{"formula": "BaCaSn3", "sg": "#63", "xc": "r²SCAN", "d_NN(Sn–Sn) [Å]": 2.84, "nearest-neighbour bond length d(Ca–Sn) [Å]": 3.23, "nearest-neighbour bond length d(Ba–Sn) [Å]": 3.68}
{"formula": "Sc3HfIr2", "sg": "#26", "xc": "r²SCAN", "nearest-neighbour bond length d(Hf–Ir) [Å]": 2.62, "nearest-neighbour bond length d(Sc–Ir) [Å]": 2.66}
{"formula": "MgHf2Al3", "sg": "#194", "xc": "r²SCAN", "d_NN(Al–Al) [Å]": 2.58, "nearest-neighbour bond length d(Mg–Al) [Å]": 2.70, "nearest-neighbour bond length d(Hf–Al) [Å]": 3.11}
{"formula": "LaFe4Sn6", "sg": "#121", "xc": "r²SCAN", "d_NN(Fe–Fe) [Å]": 2.41, "nearest-neighbour bond length d(Fe–Sn) [Å]": 2.60, "nearest-neighbour bond length d(La–Sn) [Å]": 3.36}